Calculated properties

α-cristobalite SiO2(101) with a single-silanol density of 4.9 nm⁻², band of the symmetric N-C stretch of CH2 bonded to C and N (mixed with the Si-N stretch of N bonded to two C and Si; C-C stretch of CH3 bonded to C; one mode per cell) at the reacting site after the step O-H* + SiMe3(NEt2) → O-SiMe2(NEt2)* + CH4, in-plane cell area of 1.6 nm² / PBEsol (remark: the product may have lower forms) / mean length of the stretching bonds: 1.482 Å